Within RPBE//rev-vdW-DF2, C$_{2}$H$_{4}$* → CH$_{2}$CH* + H* on Ru(10$\bar{1}$1) (remark: not checked against measurements) is found to have a reaction energy (each species adsorbed separately) of -0.24 eV. Within B3LYP-D4/C-PCM, the first transition state in the aqueous cleavage of the Si-N bond of Si(OH)2-NH in the ring Si(OH)2NH(SiH2NH) (a cluster model of silicon nitride) by F⁻ (3 further explicit waters, etchant at 1 mol/L, associative path; at this point: Si-F forms) is found to have a Si-N distance (bond to the leaving group) of 1.748 Å, a magnitude of the imaginary frequency of 114 cm-1, a Si-F distance (forming bond) of 2.357 Å and an angle between the forming bond and the bond to the leaving group of 170 degrees.